DFT results

crystal  space group  system  method  remark  result
Ba2ZrTiO6  P4/mmm  +2% biaxial strain in the (100) plane  LDA  doubtful  hole mass (harmonic mean over directions) 1.245 m_e
titanium hafnium oxide TiHfO<sub>4</sub>  #65  +1.6% isotropic strain within the (001) plane  PBE  -  hole mass (harmonic mean over directions) 2.607 m_e
sodium tantalum oxide NaTa<sub>3</sub>O<sub>8</sub>  #59  +1.2% [010] uniaxial strain  PBEsol  doubtful  hole mass (harmonic mean over directions) 2.485 m_e
CsKAgScCl<sub>6</sub>  #216  -  r2SCAN+rVV10  -  hole mass (harmonic mean over directions) 0.914 m_e
low quartz (SiO<sub>2</sub>)  -  external pressure of 3 GPa  PBEsol  doubtful  hole mass (harmonic mean over directions) 3.139 m_e
In3Ga3S2Se4  Cm  -2% uniaxial strain along [100]  rev-vdW-DF2  -  hole mass (harmonic mean over directions) 0.147 m_e; energy relative to the unstrained cell 1.068 meV/atom; uniaxial stress, positive in tension -0.585 GPa
Cd3STe2  Cm  +1.2% biaxial strain in the (001) plane  PBE  doubtful: the gap is so narrow that the bands may be inverted  hole mass (harmonic mean over directions) 0.136 m_e
YGa3Al2N6  Cm  -  PBE  -  hole mass (harmonic mean over directions) 1.196 m_e